We ran r²SCAN+D3(BJ)-ATM on a neutral vacancy on the O sublattice (site 4 of 6) in tantalum niobium vanadium oxide (Ta₂NbVO₁₀) (Amm2, no. 38) (28-atom supercell) (remark: doubtful) and found that its calculated width of the largest electronic gap close to E_F is 1.948 eV.
We ran HSE06 on a neutral Au-on-Pt antisite in PtAu4Ag (Cmmm) (36-atom cell, from the pure elements) (remark: doubtful: it includes the strain energy of another functional's geometry) and found that its formation energy E_f is -0.06 eV.
When Cu₃SbS₄ (Pmn2₁, no. 31) is calculated with BEEF-vdW, the DOS within ~0.4 eV of E_F is 0.262 states/eV per atom.
When a H-for-F substitution in a sheet of UO₂F₂ (uranyl fluoride) (1 out of 14) is calculated with GGA-PBEsol, the ionization potential is 8.84 eV.
We ran GGA-PBEsol on Fe3Pt4Ni4 (Immm) and found that its net magnetic moment μ is 1.11 Bohr magnetons per atom.
When zirconium vanadium bismuth carbide (Zr₆V₅BiC₂) (Cm, no. 8) (close dopant pair) is calculated with TM (remark: doubtful: the cells may differ in a second way, such as a distortion that only some of them made, so their differences needn't come from the stated change), the DOS within ~0.4 eV of E_F is 1.044 states/eV per atom.
We ran GW (G0W0@r²SCAN) on a vanadium-for-Ti substitution (site 2 of 5) in HfTi₅N₄O₆ (Cm, no. 8) (1 out of 15) and found that its calculated HOMO-LUMO gap is 1.366 eV.
When AuAg (P-3m1) is calculated with r²SCAN, the DOS within ~0.2 eV of E_F is 0.268 states/eV per atom and the average Fermi velocity is 13.52 10⁵ m/s.